DFT results

| formula | space group | case | functional | remark | result |
|---|---|---|---|---|---|
| clean p(2×2)-reconstructed Si$_{0.5}$Ge$_{0.5}$(100) surface with asymmetric dimers | - | Cl atom (bonded to Si of the surface) of reacted MoO2Cl2 (split into ClMoO2 (on Ge and Si) and Cl (on Si)), adsorbate coverage of 0.82 per nm² | PBEsol ΔSCF on r2SCAN+rVV10 geometries | not checked against measurements; one random arrangement of the alloy; other products may be lower | Cl 2p3/2 CLS vs. Mo-bonded Cl in gas-phase MoO$_{2}$Cl$_{2}$ -3.04 eV |
| gas-phase reaction Pt(PF3)4 → Pt(PF3)3 + PF3 | - | - | a collision-limit estimate on ωB97M-V//PBE0-D3(BJ) with Lindemann falloff | not checked against measurements | log10 of the upper-bound rate coefficient in s⁻¹ (300 °C, 100 Pa N$_{2}$ buffer gas) 6.7 |
| Ga-doped wurtzite Al$_{0.67}$Sc$_{0.33}$N with Ga on 8.33% of cation sites | - | unstressed single-domain crystal, disorder represented by a single Al$_{28}$Sc$_{16}$Ga$_{4}$N$_{48}$ quasirandom cell | r2SCAN | the same calculation in r2SCAN+rVV10 missed its lab check | d$_{33}$ 19.5 pm/V; d$_{31}$ -7.1 pm/V; d$_{15}$ -2.4 pm/V; d33,f piezo coefficient of a clamped thin film (c-axis direction) 10.91 pm/V |
| alpha-quartz SiO$_{2}$ | No. 154 | Ir on the Si site, charge -3, spin 1, about C1 symmetry, nucleus: Si with 3 O at 1.66 to 1.68 Å and 1 Ir at 2.23 Å, 2.23 Å from the atom with the most spin | DD-PBE0 on HSE06 geometries | the ground state is unsure; the isotropic part lacks core polarization | Fermi-contact hyperfine coupling a for silicon-29 31.4 MHz; anisotropic ²⁹Si hyperfine constant b (A∥ = a + 2b) -1.20 MHz |
| CCC on Si-terminated C54-TiSi$_{2}$(111) | - | - | rev-vdW-DF2 | this method missed its lab check; the surface itself rearranges | formation energy w.r.t. CH$_{4}$(g) + H$_{2}$(g) 4.91 eV |
| gas-phase electron-impact dissociative ionization BH$_{2}$Br + e⁻ → H⁺ + BHBr + 2e⁻ | - | - | ωB97M-V//ωB97X-D3(BJ) | not checked against measurements | reaction threshold energy from thermochemistry at 0 K 17.94 eV |
| low-density a-InGaZnO$_{4}$ model with ρ = 4.75 g·cm⁻³ | - | H atom (neighbours Ga at 1.66 Å (which has 3 O), In at 1.98 Å (3 O); nearest O at 2.77 and 2.80 Å) at an O vacancy holding one H (charge 0; as H on metal; the missing O was bonded to 2 In and 1 Ga; nearest metals Ga at 1.8 Å, In at 2.0 Å, In at 3.0 Å, Zn at 3.1 Å and In at 3.8 Å) | HSE06 on r2SCAN geometries | not checked against measurements; a learned potential made the glass; this form is never the stable one in HSE06 | ¹H isotropic hyperfine coupling constant 3.5 MHz; smallest-magnitude eigenvalue of the ¹H hyperfine matrix 1.7 MHz; principal value of A(¹H) with the second-largest magnitude 1.7 MHz; principal ¹H hyperfine coupling constant of greatest magnitude 7.0 MHz |
| H migration (inward) at tetragonal MoSi$_{2}$(112) (Si termination) | - | θ_H = 9.7 nm⁻² (8 atoms/cell), least-bound adatom, IS: lowest on-surface minimum, FS: lowest subsurface minimum at depth ≤ 2.15 Å, rest of the adlayer still adsorbed | rev-vdW-DF2 | not checked against measurements | ZPE-uncorrected overall barrier 1.44 eV; zero-point energy correction to the barrier -0.02 eV; pre-exponential factor at 300 °C 8.3e+12 s⁻¹ |
| amorphous SiO$_{2}$ layer between (110)-oriented molybdenum electrodes with an additional 1.8 oxygen atoms per square nanometre | - | model's 2 Mo atoms bonded to ten Mo, one O and one Si in the electrode in a stack | PBEsol on r2SCAN geometries | atoms' shifts narrowly missed their lab check; one small model of the interface; the stack has a lower, rebuilt form | mean initial-state Mo 3d CLS relative to the average BE in the electrode interior 0.10 eV; lowest molybdenum 3d core-level binding-energy shift (initial state) from the average over the interior of the electrode 0.02 eV; highest Mo 3d binding energy shift in the initial-state approximation, relative to the average binding energy in the electrode interior 0.19 eV |
| amorphous 2:1:1 indium-gallium-zinc oxide | - | In atom (bonded to 6 O; 3.03 Å from the defect) at interstitial H (charge -1; as a hydroxyl; nearest metals Zn at 2.5 Å, Ga at 2.8 Å, In at 2.8 Å, In at 3.0 Å and In at 3.0 Å) | HSE06 on r2SCAN geometries | such values missed their lab check, which had only other elements; a learned potential made the glass; it may ionize in a larger cell; metals trap two of the electrons, and in HSE06 such forms are almost never as stable as charge +1 | ¹¹⁵In quadrupole coupling C_Q (eQV_zz/h) 189 MHz |
| gamma′-Ni3Al | Pm-3m | - | rev-vdW-DF2 | - | V/N 11 Å³/atom |
| WF$_{6}$ + SiCl$_{2}$ → W(SiCl$_{2}$F)F$_{5}$ (insertion, gas phase) | - | - | ωB97M-V//ωB97X-D3(BJ) | this method missed its lab check on activation energies | singlet TS enthalpy relative to isolated reactants (T = 298 K) 47.5 kJ mol⁻¹ |